Q: What does r2SCAN-D4//ωB97X-D3(BJ) give for the gas-phase dissociation SiMe(NCO) → Si(NCO) + CH3 (remark: not checked against measurements)?
A: The bond dissociation energy (BDE) at 0 K is 2.86 eV.

Q: What does B2GP-PLYP-D3(BJ)//ωB97X-D3(BJ) give for cleavage of the MnI(CO)₂–CO bond in gas-phase MnI(CO)₃ (remark: not checked against measurements; a ground state's spin is unsure; spin-contaminated)?
A: The bond dissociation energy (BDE) at 0 K is 1.73 eV.

Q: What does CCSD(T)//ωB97X-D3(BJ) give for the gas-phase dissociation ZnH(vinyl) → Zn(vinyl) + H (remark: not checked against measurements)?
A: The bond dissociation energy (BDE) at 0 K is 3.43 eV.

Q: What does CCSD(T)//ωB97X-D3(BJ) give for the reaction MoO₂(g) → MoO(g) + O(g) (remark: not checked against measurements; some of this molecule's thresholds have a large triples correction)?
A: The bond dissociation energy (BDE) at 0 K is 6.48 eV.

Task: estimate the B2GP-PLYP-D3(BJ)//ωB97X-D3(BJ) result for the gas-phase dissociation Sn(O)Me2 → Sn(O)Me + CH3 (remark: not checked against measurements).
Answer: bond dissociation energy (BDE) at 0 K 2.49 eV

Task: estimate the B2GP-PLYP-D3(BJ)//ωB97X-D3(BJ) result for the reaction TeBr₃(g) → TeBr₂(g) + Br(g) (remark: not checked against measurements).
Answer: bond dissociation energy (BDE) at 0 K 1.12 eV

Q: What does PBE0-D3(BJ)//ωB97X-D3(BJ) give for the reaction BiOCl(g) → BiCl(g) + O(g) (remark: not checked against measurements)?
A: The bond dissociation energy (BDE) at 0 K is 3.24 eV.

Q: What does B2GP-PLYP-D3(BJ)//ωB97X-D3(BJ) give for the gas-phase dissociation SiCl4(PMe3) → SiCl4 + PMe3 (remark: not checked against measurements)?
A: The bond dissociation energy (BDE) at 0 K is 0.23 eV.

Q: What does B2GP-PLYP-D3(BJ)//ωB97X-D3(BJ) give for the gas-phase dissociation AlHMe → AlMe + H (remark: not checked against measurements)?
A: The bond dissociation energy (BDE) at 0 K is 1.94 eV.

Q: What does CCSD(T)//ωB97X-D3(BJ) give for the reaction MoO(OH)₂(g) → Mo(OH)₂(g) + O(g) (remark: not checked against measurements; some of this molecule's thresholds have a large triples correction; a ground state's spin is unsure)?
A: The bond dissociation energy (BDE) at 0 K is 6.81 eV.

Task: estimate the PBE0-D3(BJ)//ωB97X-D3(BJ) result for the gas-phase dissociation Co(iPr-amd) → Co + iPr-amd (iPr-amd: N,N'-diisopropylacetamidinato) (remark: not checked against measurements).
Answer: bond dissociation energy (BDE) at 0 K 2.99 eV

Task: estimate the B2GP-PLYP-D3(BJ)//ωB97X-D3(BJ) result for the gas-phase dissociation Ta(NtBu)Br3 → TaBr3 + NtBu (remark: not checked against measurements; a ground state's spin is unsure).
Answer: bond dissociation energy (BDE) at 0 K 6.85 eV

Q: What does ωB97M-V//ωB97X-D3(BJ) give for the gas-phase dissociation InMe(OMe) → In(OMe) + CH3 (remark: not checked against measurements)?
A: The bond dissociation energy (BDE) at 0 K is 0.66 eV.

Q: What does CCSD(T)//ωB97X-D3(BJ) give for the reaction BOI(g) → BO(g) + I(g) (remark: not checked against measurements)?
A: The bond dissociation energy (BDE) at 0 K is 3.52 eV.

Q: What does ωB97M-V//ωB97X-D3(BJ) give for the gas-phase dissociation AlH(NMe2) → AlH + NMe2 (remark: not checked against measurements)?
A: The bond dissociation energy (BDE) at 0 K is 2.30 eV.

Q: What does ωB97M-V//ωB97X-D3(BJ) give for the gas-phase dissociation IrCp(C2H4)2 → IrCp(C2H4) + C2H4 (remark: not checked against measurements)?
A: The bond dissociation energy (BDE) at 0 K is 2.12 eV.

Task: estimate the B2GP-PLYP-D3(BJ)//ωB97X-D3(BJ) result for the gas-phase dissociation Rh(Me-amd) → Rh + Me-amd (Me-amd: N,N'-dimethylacetamidinato) (remark: not checked against measurements; a ground state's spin is unsure; spin-contaminated; an atom's spin-orbit lowering may be too small).
Answer: bond dissociation energy (BDE) at 0 K 2.98 eV

Task: estimate the B2GP-PLYP-D3(BJ)//ωB97X-D3(BJ) result for the gas-phase dissociation Ru(MeCp)(dmpd) → Ru(MeCp) + dmpd (dmpd: 2,4-dimethylpentadienyl) (remark: not checked against measurements; spin-contaminated).
Answer: bond dissociation energy (BDE) at 0 K 5.69 eV

Task: estimate the CCSD(T)//ωB97X-D3(BJ) result for the reaction CHF₂CHF(g) → CHF₂CH(g) + F(g) (parent molecule: 1,2,2-trifluoroethyl radical) (remark: not checked against measurements).
Answer: bond dissociation energy (BDE) at 0 K 5.13 eV

Q: What does PBE0-D3(BJ)//ωB97X-D3(BJ) give for the reaction GeHFCl(g) → GeFCl(g) + H(g) (remark: not checked against measurements)?
A: The bond dissociation energy (BDE) at 0 K is 1.17 eV.

Task: estimate the r2SCAN-D4//ωB97X-D3(BJ) result for the gas-phase dissociation Ru(allyl)Cl(CO)3 → Ru(allyl)Cl(CO)2 + CO (remark: not checked against measurements).
Answer: bond dissociation energy (BDE) at 0 K 1.63 eV

Task: estimate the PBE0-D3(BJ)//ωB97X-D3(BJ) result for the reaction CH₃Br(g) → CH₂Br(g) + H(g) (remark: not checked against measurements).
Answer: bond dissociation energy (BDE) at 0 K 4.11 eV

Q: What does ωB97M-V//ωB97X-D3(BJ) give for cleavage of the AlH–CF₃ bond in gas-phase AlH(CF₃) (remark: not checked against measurements)?
A: The bond dissociation energy (BDE) at 0 K is 1.81 eV.

Q: What does B2GP-PLYP-D3(BJ)//ωB97X-D3(BJ) give for the gas-phase dissociation MeCpH → C5H5 (SMILES [C]1=CC=CC1) + CH3 (parent molecule: 1-methylcyclopentadiene) (remark: not checked against measurements)?
A: The bond dissociation energy (BDE) at 0 K is 4.58 eV.